DFT results

According to rev-vdW-DF2, ordered Ga$_{0.5}$Al$_{0.5}$Sb [P6$_{3}$mc, No. 186] has a mean density of states in a window of roughly ±0.2 eV centred on E$_{F}$ of 0.360 states/eV per atom.
According to HSE, Y4AgZn [P4/mmm] has a mean density of states in a window of roughly ±0.2 eV centred on E$_{F}$ of 0.727 states/eV per atom.